Calculated properties

[PBEsol] Ta3Ge4Si2(001) surface (C222), 20.0 Å film: mean distance to the nearest neighbour = 2.611 Å, distance between the film's outermost nuclei = 18.16 Å, shortest distance between two atoms = 2.516 Å
[revTPSS] In2Sc2YN5(110) surface (I4mm), 9.4 Å film (remark: doubtful: it includes the strain energy of another functional's geometry): surface energy = 1.0 J/m2
[PBE+D3(BJ)] ZrSeTe (P3m1), 2D slab, 5 layers: cleavage energy = 0.5 J/m2
[PBEsol] Fe2KS3 (Cmcm) (remark: doubtful): density of states within about 0.4 eV of the Fermi level = 0.599 states/eV per atom